{"formula": "Zr6In2N", "sg": "Fm-3m", "case": "(110) surface, ending in half a plane of Zr over Zr2In2N", "xc": "r²SCAN", "surface formation energy [J m⁻²]": 1.83}
{"formula": "(1 1 4) ZrNi2Al5 surface", "sg": "I4/mmm", "case": "top layer 2 Al, then Ni", "xc": "r²SCAN", "surface formation energy [J m⁻²]": 1.76}
{"formula": "(1 1 0) Mn2RuSi surface", "sg": "F-43m", "case": "top layer Mn2RuSi, then Mn2RuSi", "xc": "r²SCAN", "surface formation energy [J m⁻²]": 1.77}
{"formula": "(1 3 1) V2B3 surface", "sg": "Cmcm", "case": "top layer B, then B and VB", "xc": "r²SCAN", "surface formation energy [J m⁻²]": 2.82}
{"formula": "(0 1 0) AlF3 surface", "sg": "Cmcm", "case": "top layer half a plane of Al, then F", "xc": "r²SCAN", "surface formation energy [J m⁻²]": 0.78}
{"formula": "(10-11) SrZnSi surface", "sg": "P63/mmc", "case": "top layer half a plane of Sr, then Zn", "xc": "r²SCAN", "surface formation energy [J m⁻²]": 1.01}
{"formula": "(1 3 0) Bi3AlO6 surface", "sg": "Cmc21", "case": "top layer O, then Bi", "xc": "r²SCAN", "surface formation energy [J m⁻²]": 0.42}
{"formula": "(0 0 1) RbSO2F surface", "sg": "P21/m", "case": "top layer F, then S", "xc": "r²SCAN", "surface formation energy [J m⁻²]": 0.10}
{"formula": "(0 0 1) Al2AsP surface", "sg": "I-42d", "case": "top layer half a plane of Al, then AsP", "xc": "r²SCAN", "surface formation energy [J m⁻²]": 1.35}
{"formula": "(1 0 3) LiErO2 surface", "sg": "I41/amd", "case": "top layer Er, then O", "xc": "r²SCAN", "surface formation energy [J m⁻²]": 1.17}
{"formula": "(0001) MgAl2Se4 surface", "sg": "R-3m", "case": "top layer Se, then Al", "xc": "r²SCAN+rVV10", "surface formation energy [J m⁻²]": 0.12}
{"formula": "(0001) AlSiSe3 surface", "sg": "P-31m", "case": "top layer 3 Se, then Si", "xc": "r²SCAN+rVV10", "surface formation energy [J m⁻²]": 0.14}
{"formula": "(01-12) K2SrNb6Cl18 surface", "sg": "R-3", "case": "top layer Cl, then K, 2 Cl and Nb", "xc": "r²SCAN", "surface formation energy [J m⁻²]": 0.18}
{"formula": "(1 1 1) C15 Laves phase CeIr2 surface", "case": "top layer half a plane of Ir, then Ce", "xc": "r²SCAN", "surface formation energy [J m⁻²]": 1.83}
{"formula": "(0 1 1) Sc5AsS4 surface", "sg": "Immm", "case": "top layer half a plane of Sc, then S, Sc, S, Sc and As", "xc": "r²SCAN", "surface formation energy [J m⁻²]": 0.95}
{"formula": "(0 1 1) SrMgCo2F8 surface", "sg": "P2/m", "case": "top layer half a plane of MgF2, then F", "xc": "r²SCAN+U", "surface formation energy [J m⁻²]": 0.43}
{"formula": "(0 0 1) Sr2Ni(SeO3)3 surface", "sg": "P-1", "case": "top layer O, then Se, O, O and O", "xc": "r²SCAN+U", "surface formation energy [J m⁻²]": 0.54}
{"formula": "(0 2 1) Sr2HfS4 surface", "sg": "Pbam", "case": "top layer half a plane of S, then half a plane of S and Sr", "xc": "r²SCAN+rVV10", "surface formation energy [J m⁻²]": 0.66}
{"formula": "MoNiP8", "sg": "P-31c", "case": "(10-10) surface, ending in MoP4 over 2 P", "xc": "r²SCAN", "surface formation energy [J m⁻²]": 1.12}
{"formula": "(1 0 -1) Y6PtSe5 surface", "sg": "C2/m", "case": "top layer Y, then Y4PtSe5", "xc": "r²SCAN", "surface formation energy [J m⁻²]": 0.74}
{"formula": "(11-20) LiNbO3-type NiTiO3 surface", "case": "top layer O, then O and O", "xc": "r²SCAN+U", "surface formation energy [J m⁻²]": 1.64}
{"formula": "(1 0 0) Cs3NpO4(OH)2·3H2O surface", "sg": "C2/c", "case": "top layer half a plane of CsO, then H", "xc": "r²SCAN", "surface formation energy [J m⁻²]": 0.27}
{"formula": "(1 0 0) double perovskite Sr2CoOsO6 surface", "sg": "I4/m", "case": "top layer half a plane of O, then half a plane of O and Sr2CoOsO2", "xc": "r²SCAN", "surface formation energy [J m⁻²]": 1.09}
{"formula": "(0 0 1) Na2S2O7 surface", "sg": "P-1", "case": "top layer O, then 2 O", "xc": "r²SCAN", "surface formation energy [J m⁻²]": 0.18}